According to harmonic transition-state theory on optB88-vdW//rev-vdW-DF2, Cl elimination from adsorbed Nb(CH3)3Cl2 to adsorbed Nb(CH3)3Cl on Si-terminated NbSi2(10-12) already carrying 7.8 Cl/nm² (1.53 nm² cell) (remark: the same calculation in rev-vdW-DF2 missed its lab check on clean surfaces' barriers; the layer has a lower arrangement that the search missed; the surface itself rearranges; the layer rearranges into a higher form than its reference, and a lower one may exist; may be too fast, as any rise to the separated fragments isn't counted) has a common logarithm of the reaction probability per surface collision from the gas phase at 300 °C, layer blocking not included of -34.1.

According to harmonic transition-state theory on optB88-vdW//rev-vdW-DF2, the step (CH3)3CNH2* → CH3C(CH2)(CH3)NH2* + H* on p-cymene-precovered Ru(0001) (0.6 p-cymene/nm²) (1.59 nm² cell, cymene: p-cymene) (remark: the same calculation in rev-vdW-DF2 missed its lab check on clean surfaces' barriers; any barrier to entering the layer is left out; may be too fast, as any rise to the separated fragments isn't counted) has a common logarithm of the reaction probability per surface collision from the gas phase at 300 °C, layer blocking not included of 0.0.